Electrons as charge carriers in Li2B6O9F2 (Cc) was studied in r2SCAN with spin–orbit coupling, where its Seebeck coefficient S at T = 300 K and doping concentration 1e+21 cm⁻³ equals -13 μV K⁻¹.

Within r²SCAN, Cs2NiFe(CN)6 (cesium nickel hexacyanoferrate(II)) (Fm-3m) (at T = 300 K) is found to have a wavenumber below which vibrational modes carry 50% of the heat current of 109 cm^-1 and a wavenumber below which vibrational modes carry 90% of the heat current of 232 cm^-1.

CrRb6F12 (P-1) was studied in r²SCAN, where its per-atom electron population of the occupied Rb(4p) states equals 6.0, its centroid of the occupied Rb 4p PDOS (E_VBM = 0) equals -7.89 eV, its per-atom electron population of the occupied Cr(3d) states equals 3.7, its centroid of the occupied Cr 3d PDOS (E_VBM = 0) equals -3.22 eV, its per-atom electron population of the occupied F(2p) states equals 5.6 and its centroid of the occupied F 2p PDOS (E_VBM = 0) equals -2.43 eV.

A-site-ordered perovskite Mn4Cu3CaO12 was studied in r²SCAN, where its spin-wave exchange stiffness D equals 152 meV Å² and its micromagnetic exchange stiffness equals 2.9 pJ/m.

IrSb3 (Im-3) was studied in r²SCAN, where its Ir-site Vzz equals -3.64 ×10²¹ V/m², its electric field gradient asymmetry η at the iridium nucleus equals 0.00, its Ir quadrupolar coupling constant CQ (absolute value) equals 71.8 MHz and its highest Ir NQR frequency equals 35.9 MHz.

The point defect N_C in Al5C3N (P63mc) (2a (0, 0, 0.1), allowed μi giving the lowest defect ΔHf) was studied in r2SCAN with HSE06 band edges (remark: further charges may be stable), where its formation energy for EF in the middle of the band gap equals -0.32 eV.

A randomly mixed alloy of (BixAs1−x)2Te3 (x = 0.9) (R-3m) was studied in HSE, where its theoretical band gap bowing parameter equals 0.28 eV.

AuMn2MgN (P4/mmm) was studied in r2SCAN with spin–orbit coupling, where its μ_orb of Mn (spins ∥ c) equals -0.002 μ_B.

Within r2SCAN with spin–orbit coupling, Ba2ZnUO6 (Fm-3m) (remark: The undoped crystal's own electrons and holes change the coefficient by 10 μV/K or more up to 10¹⁹ per cm³ at 900 K, and the second set's often at heavier doping and lower temperature too. Those values, of which some even have their sign reversed, hang on the gap, and on giving electrons and holes the same relaxation time. r2SCAN usually makes a gap too narrow. HSE06 gives these bands a gap of 3.27 eV; The electrons are so heavy that they may hop rather than move in bands, which the calculation assumes) is found to have a thermopower of the undoped material at 900 K assuming DOS-proportional scattering of 959 μV K⁻¹.

full-Heusler SnNiRh2 was studied in r²SCAN, where its E_above_hull equals 7 meV per atom, its cohesive energy per atom equals 4.98 eV per atom, its density of states at the Fermi level equals 0.52 per eV per atom, its unrenormalized Sommerfeld coefficient γ0 equals 4.92 mJ/(mol K²), its ρ_calc equals 10.94 g/cm^3 and its formation enthalpy with spin-orbit coupling equals -0.277 eV per atom.

The point defect Al_Ge in tetragonal erbium pyrogermanate (in the growth limit that most favours this defect) was studied in r2SCAN with HSE06 band edges (remark: further charges may be stable), where its E_f(q = 0, EF = E_VBM) equals 2.16 eV and its E_f(q = -1, EF = E_VBM) equals 3.59 eV.

Within r2SCAN+U, MnIO2 (R-3m) is found to have a daylight transmission at 10 nm thickness of 71 %.

Within r²SCAN, Y3Sc2Ga3O12 (Ia-3d) (at 300 K) is found to have a third- to second-order force ratio F3/F2 in percent at classical thermal displacements of 15, a four-phonon share of heat-carrying phonon scattering in per cent of 4 and a coherence contribution to lattice thermal conductivity in percent of 16.

Within r2SCAN with HSE06 band edges, N on O's site in Zr3O3N2 (Cm) (site 2a at 0.55 0 0.01, in the growth that favours it most) (remark: further charges may be stable) is found to have a formation energy for EF in the middle of the band gap of 0.46 eV.

Os on Si's site in amorphous Si3N4 (mean over sites) was studied in HSE (remark: this method missed its lab check in oxides; a learned potential made the glass), where its unrelaxed charge transition level from E_VBM, 0 → -1 in the 0 geometry equals 3.19 eV, its unrelaxed charge transition level, energy below E_CBM, 0 → -1 in the 0 geometry equals 1.02 eV, its unrelaxed charge transition level from E_VBM, -1 → 0 in the -1 geometry equals 1.38 eV, its unrelaxed charge transition level, energy below E_CBM, -1 → 0 in the -1 geometry equals 2.83 eV, its unrelaxed charge transition level from E_VBM, -2 → -1 in the -2 geometry equals 2.04 eV and its unrelaxed charge transition level, energy below E_CBM, -2 → -1 in the -2 geometry equals 2.17 eV.

Within HSE06 with spin–orbit coupling, BiCa4AsO (I4mm) is found to have an a-axis Seebeck coefficient αa (undoped, T = 600 K) of -1 μV K⁻¹ and an a-axis Seebeck coefficient αa (undoped, T = 900 K) of -17 μV K⁻¹.

Within r²SCAN, La2C3N6 (C2/m) (at T = 300 K) is found to have a lattice thermal conductivity (kL) of 6.0 W/m-K, a κL (isotopically pure) of 6.0 W/m-K, a lattice thermal conductivity at a grain size of 100 nm of 4.3 W/m-K, a lattice heat diffusivity of 3.2 mm²/s and a mode-heat-capacity-weighted average anharmonic linewidth as a percentage of frequency of 1.8.

ZrOTe (P4/nmm) was studied in r2SCAN with spin–orbit coupling (remark: The undoped crystal's own electrons and holes change the coefficient by 10 μV/K or more up to 10¹⁸ per cm³ at 600 K and up to 10¹⁹ at 900 K, and the second set's often at heavier doping and lower temperature too. Those values hang on the gap, and on giving electrons and holes the same relaxation time. r2SCAN usually makes a gap too narrow. HSE06 gives these bands a gap of 1.04 eV), where its intrinsic electrical conductivity in the a direction divided by the relaxation time at 300 K equals 2.3e-05 ×10¹⁸ per Ω m s and its intrinsic c-axis conductivity normalised by the relaxation time τ at 300 K equals 6.8e-06 ×10¹⁸ per Ω m s.

Within r2SCAN with HSE06 band edges, the point defect Gd_Bi in BiB3O6 (BiBO) (Pca21) (in the growth limit that most favours this defect) (remark: further charges may be stable) is found to have a formation energy for EF in the middle of the band gap of 0.11 eV.

ordered Mg0.5Hg0.5S (R3m) was studied in r²SCAN, where its Hg quadrupolar coupling constant CQ (absolute value) equals 12.8 MHz and its highest Hg NQR frequency equals 6.41 MHz.

The point defect F_Te in Ba2OTe (P4/nmm) (in the growth limit that most favours this defect) was studied in r2SCAN+rVV10 with HSE06 band edges, where its formation energy for EF in the middle of the band gap equals -0.07 eV.

AuLaCaSi3 (Fmmm) was studied in r²SCAN, where its Au-site Vzz equals 31.3 ×10²¹ V/m², its electric field gradient asymmetry η at the gold nucleus equals 0.13, its Au quadrupolar coupling constant CQ (absolute value) equals 415 MHz and its highest Au NQR frequency equals 208 MHz.

Within r²SCAN, Sc2Sr2Sb2S (I4/mmm) is found to have a Curie temp. of 110 K, a mean-field transition temperature TMF of 152 K, a Weiss temperature of 152 K, a spin-wave exchange stiffness D of 390 meV Å² and a micromagnetic exchange stiffness of 0.98 pJ/m.

Within r²SCAN, In5Zn (C2/m) is found to have an E_above_hull of 78 meV per atom.

Within r²SCAN, the As_C-Ge_C associate in diamond (carbon) is found to have an energy of the lowest-lying structure found with net charge +1 and pair distance 2.52 Å, referenced to the closest pair of -2.16 eV, an energy of the lowest-lying structure found with net charge +1 and pair distance 2.95 Å, referenced to the closest pair of -2.38 eV and an energy of the lowest-lying structure found with net charge +1 and pair distance 3.56 Å, referenced to the closest pair of -2.14 eV.

Pt2Rh5Co2 (C2/m) was studied in r2SCAN with spin–orbit coupling, where its magneto-crystalline anisotropy energy density K_MCA equals 2.77 MJ/m³, its E_MAE equals 1.1 meV per magnetic atom, its magnetocrystalline anisotropy field μ₀H_A equals 9.5 T, its dimensionless magnetic hardness (κ) equals 2.55 and its BH_max limit equals 107 kJ/m³.

Within r²SCAN, CuTlPO4 (C2/c) is found to have a root-mean-square displacement of Tl along one axis at 298 K of 0.145 Å, a root-mean-square displacement of Cu along one axis at 298 K of 0.100 Å, a root-mean-square displacement of P along one axis at 298 K of 0.095 Å and a root-mean-square displacement of O along one axis at 298 K of 0.122 Å.

the InxAl1−xP (x = 0.5)–Si1−xGex (x = 0.90625) heterointerface, pseudomorphic on GaAs(110) was studied in HSE06 with spin–orbit coupling (remark: this method failed a lab check: barrier for electrons), where its Ec(second layer) - Ec(first layer) equals -0.188 eV.

UCu2Ba2S5 (C2/m) was studied in r2SCAN and HSE06, where its ionic permittivity equals 7.37.

SnPt2Sc4 (P63/mmc) was studied in r²SCAN, where its Pt-site Vzz equals 12.5 ×10²¹ V/m² and its electric field gradient asymmetry η at the platinum nucleus equals 0.00.

The point defect Fe_Zr in a-O66.67Zr33.33 was studied in HSE (remark: this method failed its lab check; a learned potential made the glass), where its standard deviation of the (0/-1) trap level above EV among sites equals 0.28 eV and its standard deviation of the (-1/-2) trap level above EV among sites equals 0.27 eV.

amorphous Ba0.7Sc0.3O1.15 on a GaN substrate was studied in r2SCAN with hybrid band edges (remark: a learned potential made the glass; this method failed a lab check: barrier for electrons), where its ΔEc (insulator relative to the semiconductor) equals 1.273 eV.